First-principles data

Q: What does MACE-MPA-0 (machine-learned potential) give for CdCu2Sr (space group #166)?
A: The shear modulus (VRH average) is 15.65 GPa, the Young's modulus E in the Hill approximation is 40.98 GPa, the second-order elastic constant C11 is 77.59 GPa, the second-order elastic constant C12 is 48.11 GPa, the second-order elastic constant C13 is 13.27 GPa and the second-order elastic constant C33 is 44.95 GPa.

Task: estimate the MACE-MPA-0+D3(BJ) (machine-learned potential) result for ZrLa2CaO6 (space group #146).
Answer: shear modulus (VRH average) 52.49 GPa, Young's modulus E in the Hill approximation 135.9 GPa, second-order elastic constant C11 220.8 GPa, second-order elastic constant C12 109.8 GPa, second-order elastic constant C13 64.68 GPa and second-order elastic constant C33 129.0 GPa

Task: estimate the PET-OMat-S (machine-learned potential) result for CsYSe2 (space group R3m).
Answer: shear modulus (VRH average) 18.85 GPa, Young's modulus E in the Hill approximation 47.67 GPa, second-order elastic constant C11 59.84 GPa, second-order elastic constant C12 21.09 GPa, second-order elastic constant C13 18.09 GPa and second-order elastic constant C33 69.17 GPa

Q: What does PET-MAD-S 1.6 (machine-learned potential) give for Ag2CuVTe4 (space group P-42m)?
A: The shear modulus (VRH average) is 10.10 GPa, the Young's modulus E in the Hill approximation is 26.01 GPa, the second-order elastic constant C11 is 38.19 GPa, the second-order elastic constant C12 is 10.36 GPa, the second-order elastic constant C13 is 11.60 GPa and the second-order elastic constant C33 is 40.20 GPa.

Task: estimate the PET-OMat-S (machine-learned potential) result for V3ScN4 (space group #65).
Answer: shear modulus (VRH average) 156.8 GPa, Young's modulus E in the Hill approximation 394.9 GPa, isotropic Poisson ratio (VRH) 0.260, polycrystalline longitudinal sound velocity 9.258 km s⁻¹, vt (polycrystal) 5.276 km s⁻¹ and ΘD (elastic) 828.5 K

Task: estimate the EAM (force field) result for Ni2PtFe (space group #123).
Answer: shear modulus (VRH average) 57.03 GPa, Young's modulus E in the Hill approximation 155.7 GPa, second-order elastic constant C11 231.8 GPa, second-order elastic constant C12 175.5 GPa, second-order elastic constant C13 174.4 GPa and second-order elastic constant C33 216.1 GPa

Q: What does MACE-MPA-0 (machine-learned potential) give for CuCdAlS3 (space group Cm)?
A: The shear modulus (VRH average) is 23.65 GPa, the Young's modulus E in the Hill approximation is 63.08 GPa, the isotropic Poisson ratio (VRH) is 0.334, the polycrystalline longitudinal sound velocity is 4.912 km s⁻¹, the vt (polycrystal) is 2.453 km s⁻¹ and the ΘD (elastic) is 296.7 K.

Q: What does PET-OMAD-S (machine-learned potential) give for Ba2AuO2Br (space group R-3m)?
A: The shear modulus (VRH average) is 12.86 GPa, the Young's modulus E in the Hill approximation is 35.13 GPa, the second-order elastic constant C11 is 69.95 GPa, the second-order elastic constant C12 is 42.02 GPa, the second-order elastic constant C13 is 27.22 GPa and the second-order elastic constant C33 is 63.47 GPa.

Q: What does PET-OMAD-S (machine-learned potential) give for bismuth selenide (space group #11)?
A: The shear modulus (VRH average) is 12.32 GPa, the Young's modulus E in the Hill approximation is 32.03 GPa, the isotropic Poisson ratio (VRH) is 0.299, the polycrystalline longitudinal sound velocity is 2.449 km s⁻¹, the vt (polycrystal) is 1.310 km s⁻¹ and the ΘD (elastic) is 139.8 K.
When Bi2Se3 (R-3m) is measured, the Debye temperature is 182 K. When Bi2Se3 (rhombohedral, R-3m) is measured, the Young's modulus is 58.6 GPa (298 K, 360 nm polycrystalline (001)-oriented film on sapphire, nanoindentation).

Task: estimate the PET-OMat-S (machine-learned potential) result for Mo2VRh (space group P4/mmm).
Answer: shear modulus (VRH average) 58.47 GPa, Young's modulus E in the Hill approximation 161.9 GPa, second-order elastic constant C11 296.3 GPa, second-order elastic constant C12 195.1 GPa, second-order elastic constant C13 210.0 GPa and second-order elastic constant C33 281.7 GPa

Task: estimate the PBEsol result for In2MoSbO8 (space group #65) (remark: not the ground state).
Answer: shear modulus (VRH average) 78.65 GPa, Young's modulus E in the Hill approximation 205.9 GPa, largest atomic spin magnetic moment 0.498 μB, isotropic Poisson ratio (VRH) 0.309, polycrystalline longitudinal sound velocity 6.607 km s⁻¹ and vt (polycrystal) 3.473 km s⁻¹

Task: estimate the PBEsol result for ordered CdSe0.8Te0.2 (space group #160).
Answer: shear modulus (VRH average) 14.72 GPa, Young's modulus E in the Hill approximation 40.16 GPa, second-order elastic constant C11 73.29 GPa, second-order elastic constant C12 39.51 GPa, second-order elastic constant C13 34.90 GPa and second-order elastic constant C33 77.96 GPa

Task: estimate the PET-OMAD-S (machine-learned potential) result for chalcopyrite CuBSe2.
Answer: shear modulus (VRH average) 49.50 GPa, Young's modulus E in the Hill approximation 126.7 GPa, second-order elastic constant C11 146.3 GPa, second-order elastic constant C12 74.31 GPa, second-order elastic constant C13 73.28 GPa and second-order elastic constant C33 130.8 GPa

Task: estimate the PET-OMAD-S (machine-learned potential) result for Ga2Al4P3As3 (space group P3m1).
Answer: shear modulus (VRH average) 38.49 GPa, Young's modulus E in the Hill approximation 98.03 GPa, second-order elastic constant C11 128.7 GPa, second-order elastic constant C12 52.40 GPa, second-order elastic constant C13 34.10 GPa and second-order elastic constant C33 150.4 GPa

Task: estimate the PET-OMat-S (machine-learned potential) result for Pt4VMnHf2 (space group #65).
Answer: shear modulus (VRH average) 69.41 GPa, Young's modulus E in the Hill approximation 179.8 GPa, isotropic Poisson ratio (VRH) 0.295, polycrystalline longitudinal sound velocity 3.854 km s⁻¹, vt (polycrystal) 2.078 km s⁻¹ and ΘD (elastic) 273.8 K

Task: estimate the PET-MAD-S 1.6 (machine-learned potential) result for ordered Al0.8In0.2P0.8Sb0.2 (space group #82).
Answer: shear modulus (VRH average) 38.35 GPa, Young's modulus E in the Hill approximation 96.87 GPa, second-order elastic constant C11 110.4 GPa, second-order elastic constant C12 41.96 GPa, second-order elastic constant C13 51.34 GPa and second-order elastic constant C33 102.8 GPa

Q: What does SevenNet-l3i5 (machine-learned potential) give for K3H2F (space group Immm)?
A: The shear modulus (VRH average) is 13.41 GPa, the Young's modulus E in the Hill approximation is 33.32 GPa, the isotropic Poisson ratio (VRH) is 0.242, the polycrystalline longitudinal sound velocity is 4.727 km s⁻¹, the vt (polycrystal) is 2.757 km s⁻¹ and the ΘD (elastic) is 326.5 K.

Q: What does PET-MAD-S 1.6 (machine-learned potential) give for Fr2PIBr4 (space group #107)?
A: The shear modulus (VRH average) is 5.88 GPa, the Young's modulus E in the Hill approximation is 15.38 GPa, the second-order elastic constant C11 is 18.20 GPa, the second-order elastic constant C12 is 9.13 GPa, the second-order elastic constant C13 is 11.79 GPa and the second-order elastic constant C33 is 18.39 GPa.

Q: What does PET-OMat-S (machine-learned potential) give for In4Cu2SbPS4 (space group #21)?
A: The shear modulus (VRH average) is 22.55 GPa, the Young's modulus E in the Hill approximation is 59.60 GPa, the isotropic Poisson ratio (VRH) is 0.322, the polycrystalline longitudinal sound velocity is 4.199 km s⁻¹, the vt (polycrystal) is 2.153 km s⁻¹ and the ΘD (elastic) is 246.6 K.

Task: estimate the PET-MAD-S 1.6+D3(BJ) (machine-learned potential) result for LaHBrI (space group #186).
Answer: shear modulus (VRH average) 14.23 GPa, Young's modulus E in the Hill approximation 35.31 GPa, second-order elastic constant C11 71.42 GPa, second-order elastic constant C12 18.15 GPa, second-order elastic constant C13 7.30 GPa and second-order elastic constant C33 25.19 GPa

Task: estimate the PET-OMAD-S (machine-learned potential) result for Ca2Rh3Sb (space group R-3m).
Answer: shear modulus (VRH average) 47.48 GPa, Young's modulus E in the Hill approximation 125.2 GPa, second-order elastic constant C11 179.7 GPa, second-order elastic constant C12 61.02 GPa, second-order elastic constant C13 88.72 GPa and second-order elastic constant C33 209.7 GPa

Q: What does PET-MAD-S 1.6 (machine-learned potential) give for Pb3Si4Ge7 (space group #160)?
A: The shear modulus (VRH average) is 29.62 GPa, the Young's modulus E in the Hill approximation is 75.88 GPa, the second-order elastic constant C11 is 98.44 GPa, the second-order elastic constant C12 is 35.59 GPa, the second-order elastic constant C13 is 34.93 GPa and the second-order elastic constant C33 is 112.8 GPa.

Task: estimate the PET-OMat-S (machine-learned potential) result for ordered Ti0.25Hf0.25Zr0.5 (space group #123).
Answer: shear modulus (VRH average) 27.47 GPa, Young's modulus E in the Hill approximation 74.15 GPa, second-order elastic constant C11 116.2 GPa, second-order elastic constant C12 62.61 GPa, second-order elastic constant C13 67.83 GPa and second-order elastic constant C33 111.9 GPa

Task: estimate the PET-MAD-S 1.6 (machine-learned potential) result for AlRu2P (space group #123).
Answer: shear modulus (VRH average) 110.1 GPa, Young's modulus E in the Hill approximation 282.4 GPa, second-order elastic constant C11 431.4 GPa, second-order elastic constant C12 117.1 GPa, second-order elastic constant C13 127.7 GPa and second-order elastic constant C33 347.6 GPa

Q: What does PET-MAD-S 1.6 (machine-learned potential) give for BiHgBaRb (space group #216)?
A: The shear modulus (VRH average) is 13.17 GPa, the Young's modulus E in the Hill approximation is 32.90 GPa, the second-order elastic constant C11 is 35.99 GPa, the second-order elastic constant C12 is 14.82 GPa, the second-order elastic constant C44 is 15.23 GPa and the isotropic Poisson ratio (VRH) is 0.249.

Q: What does PET-OMat-S (machine-learned potential) give for InPtMg2Sr (space group #107)?
A: The shear modulus (VRH average) is 17.07 GPa, the Young's modulus E in the Hill approximation is 45.47 GPa, the second-order elastic constant C11 is 55.08 GPa, the second-order elastic constant C12 is 36.14 GPa, the second-order elastic constant C13 is 40.01 GPa and the second-order elastic constant C33 is 67.18 GPa.

Q: What does PBEsol give for ordered AgZnAl0.5Ga0.5Se3 (space group #1)?
A: The shear modulus (VRH average) is 21.59 GPa, the Young's modulus E in the Hill approximation is 57.99 GPa, the isotropic Poisson ratio (VRH) is 0.343, the polycrystalline longitudinal sound velocity is 4.101 km s⁻¹ and the vt (polycrystal) is 2.003 km s⁻¹.

Q: What does PBEsol give for Ge7S3Se4 (space group R3m)?
A: The shear modulus (VRH average) is 34.97 GPa, the Young's modulus E in the Hill approximation is 85.16 GPa, the second-order elastic constant C11 is 121.2 GPa, the second-order elastic constant C12 is 27.32 GPa and the second-order elastic constant C13 is 31.18 GPa.

Q: What does PET-OMAD-S (machine-learned potential) give for BaTeSe2 (space group #99)?
A: The shear modulus (VRH average) is 18.09 GPa, the Young's modulus E in the Hill approximation is 46.66 GPa, the second-order elastic constant C11 is 87.35 GPa, the second-order elastic constant C12 is 39.43 GPa, the second-order elastic constant C13 is 12.86 GPa and the second-order elastic constant C33 is 50.46 GPa.

Task: estimate the PET-OMAD-S (machine-learned potential) result for MgGeAsP (space group #24).
Answer: shear modulus (VRH average) 26.86 GPa, Young's modulus E in the Hill approximation 70.08 GPa, ω_max(Γ) of the simulation cell 358.7 cm⁻¹, enthalpy of mixing ΔH_mix from the I-42d end members MgGeP2 and MgGeAs2 3.136 meV per atom, isotropic Poisson ratio (VRH) 0.304 and polycrystalline longitudinal sound velocity 5.130 km s⁻¹

Q: What does SevenNet-l3i5 (machine-learned potential) give for gallium vanadate (space group #13) (remark: doubtful: the cell is unstable against strain in DFT)?
A: The shear modulus (VRH average) is 48.87 GPa, the Young's modulus E in the Hill approximation is 134.7 GPa, the isotropic Poisson ratio (VRH) is 0.378, the polycrystalline longitudinal sound velocity is 7.020 km s⁻¹, the vt (polycrystal) is 3.105 km s⁻¹ and the ΘD (elastic) is 483.0 K.

Task: estimate the MACE-MPA-0 (machine-learned potential) result for CuIrV2 (space group #123).
Answer: shear modulus (VRH average) 75.56 GPa, Young's modulus E in the Hill approximation 199.1 GPa, second-order elastic constant C11 304.5 GPa, second-order elastic constant C12 107.9 GPa, second-order elastic constant C13 152.5 GPa and second-order elastic constant C33 211.1 GPa